First-principles data

Crystal & Symmetry & Case & Method & Remark & Atomic spin population (Voronoi partitioning) [electrons] \\
\hline
3C-silicon carbide & F$\bar{4}$3m & Mn incorporated on the Si sublattice, 3C polytype, charge -1, spin 2, about Cs symmetry, nucleus: Si with 4 C at 1.82 to 1.89 Å, 3.11 Å from the atom with the most spin, mean of 2 alike & DD-PBE0 on HSE06 geometries & - & 0.026 \\
monoclinic hafnia & - & defect pair of Lu incorporated on the Hf sublattice and Al incorporated on the Hf sublattice, charge -1, spin 1/2, about C1 symmetry, nucleus: Hf with 7 O at 2.02 to 2.30 Å, 2.14 Å from the atom with the most spin & r2SCAN on HSE06 geometries & this charge is never the stable one & -0.015 \\
silicon (Si) & - & defect pair of an interstitial Li atom and an Au substitutional, charge -1, spin 1/2, about C1 symmetry, nucleus: Si with 4 Si at 2.33 to 2.36 Å, 5.92 Å from the atom with the most spin & r2SCAN on HSE06 geometries & - & 0.028 \\